r²SCAN predicts that a Ga atom (neighbours O at 1.81, 1.86, 1.86 and 1.86 Å; nearest metal Ga at 2.78 Å; 4.67 Å from the defect) at an O vacancy (charge +1; the missing O was bonded to 3 Ga; nearest metals Ga at 1.7 Å, Ga at 2.5 Å, Ga at 2.6 Å, Ga at 3.6 Å and Ga at 3.6 Å) in Ga2O3 in the amorphous phase (remark: a learned potential made the glass; this form is never the stable one in HSE06) has a local s spin magnetization inside the PAW sphere of 0.003 electrons, a l = 1 projected spin population in the atom's PAW augmentation sphere of 0.002 electrons and a spin-up minus spin-down d occupation in the atom's PAW sphere of 0.001 electrons. r2SCAN+rVV10 predicts that the etch step (*Si)2SiF2 + F2(g) → (*Si)SiF3 + *SiF (F2 breaking the Si-Si back bond; once the site has reacted with 1 F2) on Si(100) 2×1 with both atoms of every dimer bearing one F (lateral cell area of 1.18 nm²) (remark: not checked against measurements) has a reaction energy from the separated reactants to the product of -7.54 eV and a reaction energy relative to the separated reactants, at the most favorable site found of -7.90 eV. ωB97M-V//ωB97X-D3(BJ) gives the gas-phase ion-pair formation e⁻ + IrCp(CO)(CNMe) → Ir(CO)(CNMe)⁺ + Cp⁻ + e⁻ (CNMe: methyl isocyanide) (remark: not checked against measurements; a ground state's spin is unsure) a minimum energy thermochemically required for the reaction at 0 K of 9.48 eV. r2SCAN-D4/SMD//B3LYP-D4 predicts that the aqueous cleavage of the B-O bond of [B(OH)F2-OSiH3]⁻ (a cluster model of borosilicate glass) by HF (3 further explicit waters, etchant at 1 mol/L, dissociative path) (remark: this method missed its lab check; rough, as its top isn't a saddle) has an activation free energy at 25 °C (largest rise from the reactants or any earlier minimum) of 65.1 kJ/mol and a log10 k (Eyring, per bond, k in s⁻¹, 25 °C, 1 M etchant) of 1.4. transition-state theory on r2SCAN+rVV10 predicts that dichlorobis(cyclopentadienyl)hafnium adsorbed on a full inhibitor layer of acetylacetone (enol) (bound by Hacac → C5H7O2* + ½ H2; 2.7 per nm²) on bare Cu(111) (1.48 nm² cell, gas at 10 Pa) (remark: not checked against measurements; the inhibitors move aside, over an unknown barrier; with estimated vibrations) has a log10(equilibrium coverage) of the molecularly adsorbed species at 250 °C, as a fraction of sites and with reactions neglected of -6.6. r2SCAN + a Boltzmann size-effect model gives V2B3 in #63 (single-crystalline, (100) top surface, I ∥ [001], specularity parameter p = 0 at all surfaces) (remark: not checked against measurements; its bulk resistivity comes from a calculation that missed its lab check) a resistivity at 295 K for a film thickness of 5 nm of 19.9 micro-ohm cm, a resistivity at 295 K for a film thickness of 10 nm of 15.2 micro-ohm cm and a resistivity at 295 K for a film thickness of 20 nm of 12.7 micro-ohm cm. HSE06 predicts that the point defect As_Hf in monoclinic HfO2 (net magnetization 1 μB (q = 0), 0 μB (q = -1)) (remark: one charge is never the lowest (negative U); the host also self-traps holes; such barriers missed their lab check, and real ones can be far lower) has an Eb (Marcus), hole capture, q = -1 of 0.14 eV. r2SCAN+rVV10 with PBEsol's Born charges and ε∞ gives Be-doped rock-salt MgO (1 Be replacing Mg in 16 formula units) (epitaxial (001) film at 0% misfit strain, R3m symmetry, apc ≤ bpc, single-domain state at 0 K, strain held fixed) (remark: not checked against measurements; r2SCAN+rVV10 misses the rise in permittivity seen in real (Be,Mg)O films) an out-of-plane εr between E = −1 and +1 MV/cm of 9.80, an out-of-plane induced polarization at 1 MV/cm of 0.78 μC/cm² and an out-of-plane Wst at 1 MV/cm of 0.39 J/cm³.